DFT results

Crystal & Space group & Theory & Calculated electronic band gap [eV] \\
\hline
YAgSSe & P21 & DD-r2SCANH & 2.20 \\
CaIrAs & P-6m2 & hybrid DFT (HSE06) & 0.00 \\